First-principles data

Formula	System	Theory	Remark	Thermodynamically stable charge state with EF at the valence band maximum of amorphous In3GaZn2O8 [e]	Thermodynamically stable charge state for EF at the a-In3GaZn2O8 CBM [e]
an O vacancy with added N near the interface of amorphous HfO2 on amorphous In3GaZn2O8	0.5 Å into the amorphous In3GaZn2O8 from interface 1	HISS	one site in one model; shallow levels aren't counted; includes a wider rearrangement of the stack	4	-1
defect complex of an oxygen vacancy and an added nitrogen atom near the a-Al2O3/a-In3GaZn2O8 heterointerface	depth in a-In3GaZn2O8 = 0.4 Å, relative to interface 1	HSE06	one site in one model; shallow levels aren't counted; the passivant doesn't stay bonded at the defect	2	0.00